First-principles data

| Crystal | Case | Functional | Remark | Result |
|---|---|---|---|---|
| Ni5Ga3/β-Ga2O3(010) metal-semiconductor junction | - | r2SCAN with HSE06 band edges | this method failed its lab check | Φ_Bn 0.91 eV; Φ_Bp 3.27 eV |
| AgGaSe2(101)/AgInS2(101) | - | r2SCAN+rVV10 | not checked against measurements | VBO (AgGaSe2 − AgInS2) 0.25 eV; CBO (AgGaSe2 − AgInS2) 0.28 eV |
| ZnSe(100)/CuBr(100), coincidence cell 2 | - | r2SCAN+rVV10 | not checked against measurements | VBO (ZnSe − CuBr) -1.37 eV; CBO (ZnSe − CuBr) -0.47 eV |
| orthorhombic perovskite-structured NaTaO3(120)/W(110) interface | - | r2SCAN+rVV10 | - | interfacial separation 1.37 angstrom |
| CdTl on ZrO2 | - | DFT-r2SCAN | a learned potential made the glass | vacuum work function of the electrode cleaved from the insulator 3.609 eV; unrelaxed interfacial separation energy per unit area 0.314 J/m² |
| I4/mmm La2BiO2(103) on P4/mbm Nb3Si2(100) | - | r2SCAN+rVV10 | - | W_sep 1.93 J/m²; d_min (film–substrate) 1.93 angstrom; contact potential across the interface 0.20 eV |
| Co(0001) on ThO2(111) (fluorite structure) | - | r2SCAN+rVV10 | - | interfacial separation 1.80 angstrom |
| AlGaAs2(100) [zincblende (110)]/cubic CdS(110) | - | r2SCAN+rVV10 | not checked against measurements | VBO (AlGaAs2 − CdS) 1.09 eV; CBO (AlGaAs2 − CdS) 0.95 eV |
| Cr5B3(001)/SrZnF4(001) | - | r2SCAN+rVV10 with HSE06 band edges | this method failed a lab check: a barrier's change between two metals on one substrate | Φ_Bn 0.60 eV; Φ_Bp 7.06 eV |
| MgF2(100) grown on Ca3SnO(110) | - | r2SCAN+rVV10 | - | W_sep 0.59 J/m²; d_min (film–substrate) 2.21 angstrom; interfacial dipole 1.41 eV |
| AlGaSb (Al fraction 0.25)/InAsSb (Sb fraction 0.125) heterojunction, coherently strained to (001)-oriented GaSb | - | HSE06+SOC | - | CBO (InAs0.875Sb0.125 − Al0.25Ga0.75Sb) -1.071 eV; VBO (Al0.25Ga0.75Sb − InAs0.875Sb0.125) 0.327 eV; calculated band gap E_g of Al0.25Ga0.75Sb 0.880 eV; calculated band gap E_g of InAs0.875Sb0.125 0.135 eV |
| substitutional Co on the Ni site at the NiSi(001)/Si(001) interface | 2D concentration of 1.12×10¹⁴ atoms per cm² | DFT-r2SCAN | the contact is strongly strained; an idealized interface; this method failed its lab check | E_seg (relative to bulk NiSi) 0.06 eV |
| LiTa3O8(110)/SiO2(001) [P43212] | - | r2SCAN+rVV10 with HSE06 band edges | - | VBO (LiTa3O8 − SiO2) 0.62 eV; CBO (LiTa3O8 − SiO2) -2.07 eV |
| YCu2/GaN(000-1) metal-semiconductor junction | - | r2SCAN with HSE06 band edges | this method failed its lab check | Φ_Bn 0.83 eV; Φ_Bp 2.33 eV |
| crystalline W3NbC4 on ZrO2, with 4.5 O/nm² at the interface | - | DFT-r2SCAN | a learned potential made the glass; this method failed its lab check | metal gate effective work function 4.069 eV |
| amorphous Sc0.7Hf0.3O1.65 on GaN | - | r2SCAN with hybrid band edges | a learned potential made the glass | hole tunneling barrier 1.194 eV |